First-principles data

According to r2SCAN+rVV10, KMnH2F6 (P-1) (remark: the magnetic order is undecided) has a magnetic moment of 0.40 μ_B/atom.